First-principles data

Crystal	System	Theory	Remark	⁶⁹Ga isotropic HFC constant [MHz]	Smallest-magnitude principal value of the ⁶⁹Ga hyperfine tensor [MHz]	Intermediate-magnitude principal component of the gallium-69 hyperfine interaction [MHz]	Principal value of A(⁶⁹Ga) with the largest magnitude [MHz]
Ga2O3 with an amorphous structure	Ga atom (neighbours O at 1.85, 1.88, 1.91, 1.95 and 2.03 Å; nearest metal Ga at 2.85 Å; 5.25 Å from the defect) at an O vacancy holding one H (charge 0; as H on metal; the missing O was bonded to 3 Ga; nearest metals Ga at 1.8 Å, Ga at 2.2 Å, Ga at 2.2 Å, Ga at 3.0 Å and Ga at 3.2 Å)	r2SCAN	not checked against measurements; a learned potential made the glass; this method's Ga and In couplings were 30 to 70% too small in two measured radicals; the isotropic part lacks core polarization; this form is never the stable one in HSE06	62.2	60.2	60.3	65.9
amorphous InGaZnO4 quenched at 270 K/ps	Ga atom (neighbours O at 1.80, 1.84 and 1.85 Å; nearest metal Zn at 2.88 Å; 1.98 Å from the defect) with the most spin in its sphere at an O vacancy (charge +1; the missing O was bonded to 2 Ga and 1 Zn; nearest metals Ga at 1.8 Å, Ga at 2.0 Å, Zn at 2.5 Å, Zn at 3.1 Å and In at 3.3 Å)	r2SCAN	not checked against measurements; a learned potential made the glass; this method's Ga and In couplings were 30 to 70% too small in two measured radicals; the isotropic part lacks core polarization; this form is never the stable one in HSE06	910	865	866	1000
amorphous gallium-zinc oxide (5:1 Ga:Zn)	Ga atom (neighbours O at 1.86, 1.87 and 1.87 Å; nearest metal Ga at 2.94 Å; 1.53 Å from the defect) with the most spin in its sphere at an O vacancy (charge +1; the missing O was bonded to 2 Ga and 1 Zn; nearest metals Ga at 1.5 Å, Zn at 2.3 Å, Ga at 2.4 Å, Ga at 3.0 Å and Zn at 3.5 Å)	HSE06 on r2SCAN geometries	not checked against measurements; a learned potential made the glass; this method's Ga and In couplings were 30 to 70% too small in two measured radicals; the isotropic part lacks core polarization; this form is never the stable one in HSE06	2838	2751	2752	3011
amorphous gallium-zinc oxide (1:1 Ga:Zn)	Ga atom (neighbours O at 1.83, 1.93, 1.98, 2.13 and 2.16 Å; nearest metal Ga at 2.99 Å; 3.9 Å from the defect) at an O vacancy (charge +1; the missing O was bonded to 2 Ga and 2 Zn; nearest metals Ga at 1.8 Å, Ga at 1.8 Å, Zn at 2.3 Å, Zn at 2.4 Å and Zn at 3.5 Å)	LAK on r2SCAN geometries	not checked against measurements; a learned potential made the glass; the isotropic part lacks core polarization; this form is never the stable one in HSE06	114	111	112	120